DFT results

- ZnSnAs₂ (Ama2): PET-OMAD-S (machine-learned potential) bulk modulus 57 GPa